With SevenNet-0 (machine-learned potential), we obtain for tetragonal Mg₂MnCoNi₄N₂ in I4/mmm (remark: not the ground state) a shear modulus (VRH average) of 24.38 GPa, an isotropic Young's modulus in the Voigt–Reuss–Hill (VRH) scheme of 69.14 GPa, an ω_max(Γ) of the simulation cell of 575.5 1/cm, a mixing enthalpy with respect to P4/mmm MgCoNi₂N and P4/mmm MgMnNi₂N of 7.067 meV atom⁻¹, a Poisson's ratio (Hill) of 0.418 and a speed of sound (longitudinal, polycrystalline) of 5.282 km s⁻¹. With GGA-PBEsol, we obtain for Hf substituting for Ta (12-fold site) in Ta3B2 in P4/mbm (1 in 24) (remark: doubtful: the average over energy may be far from the value at the Fermi level itself, and can even change the other way) a near-Fermi-level density of states (DOS, window half-width ≈ 0.4 eV) of 0.313 states/eV per atom. Calculations on orthorhombic Ag₃In in Pmmn with GGA-PBEsol yield a near-Fermi-level density of states (DOS, window half-width ≈ 0.2 eV) of 0.306 states/eV per atom. With HSE, we obtain for hexagonal Mg₃Y₃Pt₂Al in P-62m (remark: doubtful: it includes the strain energy of another functional's geometry) a formation energy per atom of -0.77 eV atom⁻¹. With GGA-PBEsol, we obtain for tetragonal Ti₅Ru₄Cu in P4/m an elastic constant C33 of 379.9 GPa, an elastic constant C44 of 86.25 GPa, a Poisson's ratio (Hill) of 0.322, a speed of sound (longitudinal, polycrystalline) of 6.262 km s⁻¹, a transverse sound velocity v_t of the polycrystalline aggregate of 3.211 km s⁻¹ and a θ_D from the mean sound velocity of 443.3 K. Calculations on an Au_Pd center in tetragonal Ti₂IrPdCu₂Al₂ in P-4m2 (1 in 4) with GGA-PBEsol yield a substitution energy E_sub of 0.53 eV. With HSE06+D3, we obtain for a 2D form of monoclinic silicon monotelluride (SiTe) in C2 (1 layer) a cleavage energy E_cl of 0.17 J/m2. Calculations on the (0 1 0) facet of orthorhombic Tl₄InI₅ in Immm (6.9 Å film) with r²SCAN+rVV10 yield a valence band maximum below the vacuum level of 5.13 eV. With r²SCAN+SOC, we obtain for an Au_La⁰ center in tetragonal La₂Pt₂Au in P4/mbm (30-atom cell) a near-Fermi-level density of states (DOS, window half-width ≈ 0.4 eV) of 0.468 states/eV per atom. Calculations on a neutral Zn-on-Ge antisite in Rb2ZnGe in Cmcm (32-atom cell) with r²SCAN yield a net μ_spin per cell of 2 μ_B and a largest local magnetic moment (spin contribution) of 0.145 μ_B. With HSE, we obtain for Pb3SrO4 in Cmmm a theoretical density of 9.130 g cm⁻³, an average nearest-neighbor distance ⟨d_NN⟩ of 2.575 Å, a lattice constant a of 7.367 Å, a b of 10.39 Å, a unit cell dimension c of 3.674 Å and a mean separation ⟨d⟩ between lead and its 6 closest neighbors of 2.616 Å. Calculations on monoclinic Sn₂TiTe₅Se in Cm with mBEEF (remark: doubtful: it includes the strain energy of another functional's geometry) yield a mixing enthalpy with respect to P-31m Sn₂TiSe₆ and P-31m Sn₂TiTe₆ of 0.442 meV atom⁻¹. With r²SCAN, we obtain for the (1 0 0) facet of orthorhombic CuAsSe₂ in Pna2₁ (11.4 Å film) (remark: doubtful: the cell's symmetry or starting geometry may have kept it from a lower structure) an average nearest-neighbor distance ⟨d_NN⟩ of 2.383 Å, a separation of the film's two opposite outermost atomic planes of 9.677 Å and a shortest interatomic distance of 2.350 Å. With HISS, we obtain for the (100) surface of CoPdNi in C2/m (21.3 Å film) (remark: doubtful: it includes the strain energy of another functional's geometry) a surface energy σ of 1.27 J/m2. With SCAN+rVV10, we obtain for hexagonal CsSnSb in P6₃mc (remark: doubtful: it includes the strain energy of another functional's geometry) a formation energy per atom of -0.40 eV atom⁻¹. With r²SCAN, we obtain for a neutral Ru vacancy in RuGaF6 in R-3 (32-atom cell, from the pure elements) (remark: doubtful) a ΔE_f of 3.81 eV. Calculations on a Mo_Ta center (site 2 of 3) in monoclinic Ta₂NbW₃ in C2/m (1 in 12) with r²SCAN yield a near-Fermi-level density of states (DOS, window half-width ≈ 0.4 eV) of 0.660 states/eV per atom. Calculations on Ba5SrZrO8 in Immm with GGA-PBEsol yield a volume per atom of 19.7 Å³/atom. Calculations on La4Po3Te in Pm-3m with r²SCAN yield a formation energy per atom of -1.57 eV atom⁻¹. Calculations on cubic LaYAgZn in F-43m with r²SCAN yield a lattice constant a of 7.407 Å, a theoretical density of 6.556 g cm⁻³, an average nearest-neighbor distance ⟨d_NN⟩ of 3.207 Å and a shortest interatomic distance of 3.207 Å. With r²SCAN, we obtain for a Pb_Co center in hexagonal AuCoS₂ in P6₃/mmc (1 in 8) a lattice constant a of 3.443 Å, a unit cell dimension c of 13.93 Å, a ⟨d⟩ from the doped site to its 6 NNs of 2.560 Å and a per-atom volume change ΔV/V_0 of 6.141 %. Calculations on monoclinic Hf₄NbC₂N₃ in Cm with r²SCAN yield a lattice constant a of 10.18 Å, a b of 4.542 Å and a unit cell dimension c of 7.185 Å. Calculations on Sr substituting for Ca in CaCuIn2 in Cmcm (1 in 8) with HSE yield a near-Fermi-level density of states (DOS, window half-width ≈ 0.4 eV) of 0.272 states/eV per atom. With optB86b-vdW, we obtain for an Al_Ge center (site 2 of 4) in monoclinic Sn₅Ge₄Si₇ in Pm (25% Al) a theoretical ε(lowest unoccupied) − ε(highest occupied) of 0.000 eV.